First-principles data

compound, symmetry, case, theory, remark, result
calcium bismuth tantalate, "Cmc21, No. 36", H interstitial defect (H_i), HSE06, -, transition level above valence band (+1/-1) 3.71 eV; transition level below conduction band (+1/-1) 0.54 eV
sulvanite-type Cu3VTe4, "P-43m, cubic", Sm on the Cu site, r2SCAN+rVV10 with HSE06 band edges, 4f levels left out, transition level above valence band (+2/+1) 0.13 eV; transition level below conduction band (+2/+1) 0.97 eV; transition level above valence band (+1/0) 0.58 eV; transition level below conduction band (+1/0) 0.52 eV; transition level above valence band (0/-1) 0.83 eV; transition level below conduction band (0/-1) 0.27 eV
zircon (ZrSiO4), -, vacant Si site (VSi), r²SCAN, the host may rearrange around v_Si(-1); v_Si can rearrange into a lower defect, transition level above valence band (-1/-4) 2.06 eV
NaDySe2, "R-3m, No. 166", Zr substitutional on Dy (ZrDy), r2SCAN+rVV10 with HSE06 band edges, further charges may be stable; 4f levels left out, transition level above valence band (+1/0) 1.92 eV; transition level below conduction band (+1/0) 0.70 eV